{"compound": "CF₂ on GaAs(100) (2×2) with As dimers each bearing a single H", "system": "intact molecule, surface coverage 0.78 nm^-2", "method": "HSE06-D3//r2SCAN+rVV10", "remark": "not checked against measurements; at best metastable, as a reacted form is lower in r2SCAN+rVV10; a bond of the surface opens", "adsorption energy (negative if bound) [eV]": -1.26}